First-principles data

DFT-r2SCAN run on SnAl4Pt in P4/mmm, on the lattice of PtAl4Ge finished: ρλ product along [001] = 26.48 10⁻¹⁶ Ω m²
DFT-r2SCAN run on AuAl in P-6m2, 1 + 1 superlattice finished: ρλ product along [001] = 8.703 10⁻¹⁶ Ω m²
DFT-r2SCAN run on LaIr2GeSi in I4mm finished: ρλ product along [001] = 11.38 10⁻¹⁶ Ω m²
DFT-r2SCAN run on Ga2Rh3Ba in P6/mmm finished: ρλ product along [001] = 6.998 10⁻¹⁶ Ω m²